Simulation summary

## Mg4La2AuAg (space group Amm2), (110) surface, 4.0 Å film
GGA-PBEsol results
surface energy: 0.98 J m-2

## Al3Rh (0001) (space group P6_3/mmc), 11.6 Å thick layer
HSE06 hybrid DFT results
density of states within about 0.2 eV of the Fermi energy: 0.464 states/eV per atom

## CaFeNiSi2 (100) (space group I-4m2), 5.8 Å thick layer
r2SCAN meta-GGA results
mean nearest-neighbour distance: 2.406 angstrom
film thickness (nucleus to nucleus): 4.117 angstrom
shortest interatomic contact: 2.217 angstrom

## AlSnTi2 (space group P4/mmm)
MS-PBEl results
density of states within about 0.4 eV of the Fermi energy: 0.685 states/eV per atom

## SrLa2Sn2 (space group P4/mbm)
DFT-LDA results
remark: doubtful: it includes the strain energy of another functional's geometry
enthalpy of formation: -0.66 eV atom⁻¹

## Ti2WTa2C5 (space group R3m), neutral C vacancy (next to 3 Ta and 3 W), 40-atom cell
r2SCAN meta-GGA results
density of states within about 0.4 eV of the Fermi energy: 0.317 states/eV per atom

## BiLa6Sn (space group P4/mmm), neutral point defect Sn_Bi, simulation box of 32 atoms
r²SCAN+SOC results
density of states within about 0.4 eV of the Fermi energy: 1.183 states/eV per atom

## TeY5 (space group P4/mmm), point defect Br_Te, 1 of 4 replaced
DFT-LDA results
density of states within about 0.4 eV of the Fermi energy: 1.392 states/eV per atom

## terbium oxide telluride (Tb2O2Te) (space group I4/mmm), (101)-oriented surface, 7.4 Å thick layer
GGA-PBEsol results
mean nearest-neighbour distance: 2.346 angstrom
film thickness (nucleus to nucleus): 5.733 angstrom
shortest interatomic contact: 2.089 angstrom

## Ni3Sn4 (space group R-3m), (0001) surface, 8.7 Å film
r2SCAN meta-GGA results
surface energy: 0.85 J m-2

## Sn2Ge9Si (space group P3m1), Al substituting for Sn (site 1 of 2), 1 in 8
r2SCAN meta-GGA results
remark: doubtful
substitution energy: -0.29 eV

## NbTa2 (space group I4/mmm)
GGA-PBEsol results
volume: 17.6 Å^3/atom